DFT results

compound & space group & functional & conduction-band effective mass [mₑ] \\
\hline
Ca4Al6CrO16 & I-4 & DFT (r2SCAN) & 19.00 \\
Sr2CaPN & P4/mmm & DFT (r2SCAN) & 0.27 \\
ZnScInSe3 & P2_1/m & r2SCAN+rVV10 & 0.74 \\
CsPb2MoF8 & P-1 & r2SCAN+U & 0.87 \\
Cs2RaNb2O7 & C2/m & DFT (r2SCAN) & 1.00 \\
C10H5F5Fe & P2_1/m & r2SCAN+rVV10 & 2.50 \\
Na2PbP2O7 & P-1 & DFT (r2SCAN) & 1.30 \\
Sr2LaSbO6 & P2_1/c & DFT (r2SCAN) & 0.72 \\
PbMnGe2Cl8 & P-1 & r2SCAN+U+rVV10 & 1.70 \\
RbNa2Ge2Br7 & Imm2 & r2SCAN+rVV10 & 0.22 \\
barium bromate & C2/c & DFT (r2SCAN) & 1.60 \\
PrHBr2 & R3m & r2SCAN+rVV10 & 1.70 \\
C19H14NP & P-1 & r2SCAN+rVV10 & 7.00 \\
Li3Y3MnS8 & R-3m & DFT (r2SCAN) & 0.94 \\
LiGe2O2(AsO4) & C2/c & DFT (r2SCAN) & 1.10 \\
Ba4PdTaO8 & Cmmm & DFT (r2SCAN) & 0.81 \\